HSE06 predicts that Cu2ZnB2S5 in C2 has a theoretical band gap Eg of 2.90 eV. r2SCAN predicts that Cs2HgPdF6 in P4/mmm has a maximum local magnetic moment of 1.30 μB, a magnetisation μ0M of 0.00 T and a magnetic energy difference ΔE = E_other − EFM (lowest-energy other order) of -148 meV per magnetic atom. r2SCAN predicts that BaVO₃ in P6₃/mmc, hexagonal has an average volume per atom of 13.0 Å3/atom. r2SCAN gives Mn₃B₁₀ in C2/m, monoclinic a formation energy per atom of -0.23 eV/atom. r²SCAN+rVV10 gives K3OsN3 in R-3c a mass density of 3.80 g/cm³, an energy relative to the most stable decomposition products of 61 meV/atom and an energy of cohesion of 3.92 eV/atom. r²SCAN+U predicts that LiMg₆CrO₈ in P4/mmm, tetragonal has a theoretical band gap Eg of 2.60 eV. vdW-DF3-opt2 gives Rb₂SnBr₅Cl in Cm, monoclinic a formation energy per atom of -1.28 eV/atom. r²SCAN+rVV10 gives K₂CrBr₄ in P-1, triclinic a magnetic moment of 0.00 μB/atom.